According to DFT-PBEsol, a neutral Sn-on-Pd antisite defect in SnPd2Y (P63/mmc, no. 194) (32-atom cell) has a density of states within about 0.4 eV of the Fermi level of 0.481 states/eV per atom.
At the hybrid DFT (HSE06) level, a neutral Ga interstitial in GaZn3Pd4Ba2 (P-4m2, no. 115) (30-atom cell) shows a density of states within about 0.4 eV of the Fermi level of 0.374 states/eV per atom.
According to hybrid DFT (HSE06), Sn on the Hf site in NbZrHfN3 (P-6m2, no. 187) (1 in 8) has a density of states within about 0.4 eV of the Fermi level of 0.194 states/eV per atom.
At the DFT-PBEsol level, a neutral As-on-Cr antisite defect in Cr3Cu2AsS8 (R-3m, no. 166) (28-atom cell) shows a density of states within about 0.4 eV of the Fermi level of 0.318 states/eV per atom, a spin polarisation near the Fermi level of 48.74 %, a net spin moment of the cell of 11.6 μB and a largest spin moment on one atom of 2.472 μB.
At the DFT (LDA) level, Cd on the Sn site in Sn2Ni9W (P4/mmm, no. 123) (1 in 8) shows a density of states within about 0.4 eV of the Fermi level of 0.743 states/eV per atom.
At the hybrid DFT (HSE06) level, Pd on the Pt site in Al2PtIrMg4 (P-6m2, no. 187) (1 in 4) shows a density of states within about 0.4 eV of the Fermi level of 0.398 states/eV per atom.
At the r2SCAN+SOC level, a neutral vacant Mg site in SnPt6Mg (P4/mmm, no. 123) (32-atom cell) shows a density of states within about 0.4 eV of the Fermi level of 0.666 states/eV per atom.
At the hybrid DFT (HSE06) level, La3Pt2In3 (P-62m) shows a density of states within about 0.4 eV of the Fermi level of 0.524 states/eV per atom.
At the DFT (r2SCAN) level, C on the B site in NbSc2B6 (P6/mmm, no. 191) (16.7% C) (remark: doubtful: the average over energy may be far from the value at the Fermi level itself, and can even change the other way) shows a density of states within about 0.4 eV of the Fermi level of 0.128 states/eV per atom.
According to OFR2, AlAg3 (P4/mmm, no. 123) has a density of states within about 0.4 eV of the Fermi level of 0.268 states/eV per atom.
According to hybrid DFT (HSE06), La on the Y site in In3AuNi2Y3 (P31m, no. 157) (1 in 9) has a density of states within about 0.4 eV of the Fermi level of 0.458 states/eV per atom.
According to r2SCAN+SOC, a neutral Nb interstitial in Nb10Si6C (P-31m) (34-atom cell) has a density of states within about 0.4 eV of the Fermi level of 0.456 states/eV per atom.
According to r2SCAN+SOC, Cd on the In site (6-fold site) in In3Pd2 (P-3m1, no. 164) (1 in 18) has a density of states within about 0.4 eV of the Fermi level of 0.269 states/eV per atom.
At the DFT (r2SCAN) level, a neutral Zr interstitial in SnGaZr4N2 (P-6m2, no. 187) (32-atom cell) shows a density of states within about 0.4 eV of the Fermi level of 0.452 states/eV per atom.
According to optPBE-vdW, a neutral Ti-on-Zn antisite defect in ZnRh9Ti2 (P4/mmm, no. 123) (48-atom cell) has a density of states within about 0.4 eV of the Fermi level of 0.898 states/eV per atom.
According to TM, MnAlSi (P4/nmm) has a density of states within about 0.4 eV of the Fermi level of 0.406 states/eV per atom, a spin polarisation near the Fermi level of -20.61 % and a largest spin moment on one atom of 1.923 μB.